Calculated properties

tetragonal Li8PNH2 (#82)
functional: r²SCAN
remark: doubtful: it includes the strain energy of another functional's geometry
mixing energy relative to Li4NH and Li4PH in the I41/a structure: 30.73 meV atom⁻¹